threefold F beside two Sc in HfO2, 3 nm on 1 nm of SiO2 with a dipole of +0.2 V was studied in VASP (PBEsol, Makov-Payne), where its binding energy equals 0.825 eV, its log10 of the threshold drift in mV equals -0.653, its log10 of the gate leakage in A/cm² equals -3.04 and its log10 of the telegraph noise in µV equals 2.18.
Within r2SCAN meta-GGA, Nd4N2Se3 (C2/m) (remark: 4f levels left out) is found to have a theoretical band gap of 1.5 eV.
Within r2SCAN meta-GGA, orthorhombic La2RhSi (Amm2, orthorhombic) is found to have a density of 6.76 g/cm³, a cohesive energy of 5.29 eV/atom and a states at Fermi level of 1.00 per eV per atom.
monoclinic BaGaO(BO3) (C2/c, monoclinic) was studied in r2SCAN meta-GGA, where its net magnetic moment equals 0.0 μB per atom.
monoclinic BaGa2SiTe6 (C2, monoclinic) (ISPIN = 1) was studied in r2SCAN+rVV10, where its density equals 5.07 g/cm³ and its cohesive energy equals 3.46 eV/atom.
Within r2SCAN meta-GGA, rhombohedral LiMgBe3N3 (R-3m, rhombohedral) is found to have a formation energy of -1.1 eV per atom.
GaSb grown in a hydrogen ambient (10^−3 bar, 400 °C, anion share 0.4) with Zn at a doping level of 10^18.2 cm⁻³ and given a post-growth anneal at 350 °C was studied in HSE (33% exact exchange) defect energies in mass action, where its log10 of the holes per cm³ equals 18.20, its log10 of the solubility per cm³ equals 20.14 and its supersaturation equals -0.621 eV.
Within DFT (PBE), the tetragonal TlNi2S2(103) surface (I4/mmm, tetragonal) (ISPIN = 1) is found to have a work function of 4.4 eV.